First-principles data

SrI₂ (Pnma, No. 62)
functional: diffusion Monte Carlo on cohesion (with LDA's fixed nodes, against r²SCAN+rVV10)
correction by diffusion Monte Carlo to the cohesive energy: -0.09 eV per atom

Li₂SrIr₂O₇ (I4/mmm, No. 139)
functional: r2SCAN meta-GGA
remark: the magnetic order is undecided
net moment: 0.3 μB/atom